DFT results

Crystal & Space group & Case & Method & Remark & Result \\
\hline
HfZrO4 & Pc & vacancy of O next to interstitial H, on the O site with 2 Hf + 2 Zr neighbours at a mean 2.19 Å, net spin 1 μB at charge 0 and 0 μB at charge -1, in a metastable form at charge 0 & HISS & one charge is never the lowest (negative U); the host also self-traps holes; such values missed their lab check & classical (Franck-Condon) emission energy for radiative hole capture at charge -1 4.31 eV; vertical optical transition energy for hole ionization at q = 0 6.49 eV \\
Ge in place of one Si atom in the top plane of the Si/Ti-terminated Ti5Si3(0001) surface & - & - & RPBE on rescaled rev-vdW-DF2 geometries & the same calculation in rev-vdW-DF2 missed its lab check on pure metals; reference state: run without spin, though it may be magnetic & segregation energy E_seg with respect to the same type of site at a depth of 5.1 Å (negative if this site is favoured) -0.39 eV \\
V_O near the GeO2/Ge(001) interface & - & a-GeO2 side of interface 1, d = 0.4 Å & TASK & one site in one model; one charge is only metastable; the same calculation in HSE06 missed its lab check & energy of the +2/+1 charge transition level above the valence-band maximum of germanium -0.45 eV; energy of the +2/0 charge transition level above the valence-band maximum of germanium -0.55 eV; energy of the +1/0 charge transition level above the valence-band maximum of germanium -0.66 eV; energy of the 0/-1 charge transition level above the valence-band maximum of germanium 1.13 eV; energy of the 0/-2 charge transition level above the valence-band maximum of germanium 0.85 eV \\
α-cristobalite SiO2(101) at a surface fluorine density of 4.9 nm⁻² & - & ligand transfer F* + AlF(CH3)2 → CH3* + AlF2(CH3), which hands CH3 to a top Si atom (originally bonded to 3 O and 1 F), in-plane supercell area: 1.63 nm2 & RPBE//r2SCAN+rVV10 & r2SCAN+rVV10 missed its lab check on barriers; a higher saddle may lie on the way & activation energy from the adsorbed state 0.99 eV; transition-state energy relative to the separated reactants 1.03 eV; barrier for the reverse step, starting from the adsorbed products 1.60 eV; maximum energy climb along the path through desorption, from any state to a later one 1.03 eV \\
HfS2 (P-3m1) with 2.08% of the Hf sites occupied by V (3.1×10²⁰ cm⁻³) & - & layered bulk, neutral dopants in a periodic supercell, undoped r2SCAN+rVV10 lattice parameters, without SOC & r2SCAN on r2SCAN+rVV10 geometries & not checked against measurements; other states lie between the host-like edges & computed dopant-induced band-gap change ΔE_g between host-derived band edges 0.016 eV \\
Fe adatom on Ta(110) & - & - & DFT-PBEsol & the same calculation in r2SCAN+rVV10 missed its lab check on metal adatoms; functionals disagree on its spin & adsorption energy relative to the free atom (negative = bound) -5.123 eV \\
the reaction cod* → cyclo[CH2CH2CHCHCH2CHCHCH]* + H* on Ir(100) & - & cod: 1,5-cyclooctadiene & optB88-vdW//rev-vdW-DF2 & the same calculation in rev-vdW-DF2 missed its lab check & reaction barrier measured from the adsorbed reactant 0.40 eV; transition-state energy referenced to the vapor-phase reactant -2.32 eV \\
Ru at the coincidence interface of Rh(111) with N-terminated WC-type TaN(0001) & - & one solute atom per 1.00 nm², matched at 16:13 surface cells, rotated by 13.9°, TaN strained by 1.5% and 1.5% & RPBE & the same calculation in r2SCAN missed its lab check; an idealized interface, with no sites tried inside the TaN; the fracture surfaces are metastable & change in Griffith work of interfacial separation per solute atom (Rice-Wang, negative if embrittling), solute on the TaN fracture surface 1.10 eV \\